Compound & Space group & Case & Functional & Remark & Result \\
\hline
tetragonal Pt$_2$CoFe & P4/mmm & - & r²SCAN & - & largest atomic moment 3.37 μB; magnetisation 1.27 T; size of the spin polarisation at Fermi level 34 %; lead of parallel spins over the best other order 22 meV per magnetic atom \\
hexagonal Pd$_3$Ti$_3$SiP$_2$ & P-62m & - & r²SCAN & - & volume 14.4 Å³ per atom \\
BaTl2 & Imma & - & r²SCAN & - & density 8.80 g/cm³; energy above competing phases 12 meV/atom; cohesive energy 2.57 eV/atom; states at Fermi level 0.26 per eV per atom \\
rhombohedral bismuth iron oxide & - & transition: Néel & r2SCAN+U fit to orders, mean field & - & mean-field Néel temperature by the fit to orders 785 K \\
monoclinic Mn$_3$HgO$_6$ & P2/m & - & r2SCAN+U & - & net moment 0.00 μB per atom \\
hexagonal Pb$_5$Tl$_2$Rh$_9$Na$_4$ & P6/mmm & non-spin-polarized & r²SCAN & - & volume 19.1 Å³ per atom \\
rhombohedral Ti$_3$Ca$_5$F$_{16}$ & R-3m & - & r²SCAN & the magnetic order is undecided & largest atomic moment 1.44 μB; magnetisation 0.08 T; lead of parallel spins over the best other order -4 meV per magnetic atom \\
tetragonal AlMnIr$_2$ & P4/mmm & - & r²SCAN & - & volume 13.6 Å³ per atom \\
rhombohedral NaSiH$_3$ (silylsodium) & R3m & - & r²SCAN & - & density 1.24 g/cm³; energy above competing phases 67 meV/atom; cohesive energy 2.60 eV/atom \\
monoclinic AgAsO$_3$ & C2/m & - & HSE06 & - & calculated least direct gap 2.40 eV \\
tetragonal ordered Ga$_{0.5}$Al$_{0.5}$F$_2$ & P4/mbm & - & HSE06 & - & calculated band gap 4.88 eV \\
orthorhombic In$_2$SiSe$_4$ & I222 & - & a fit to the RPA's screening (on r2SCAN's bands) & - & inverse range of the screening 1.15 Å⁻¹ \\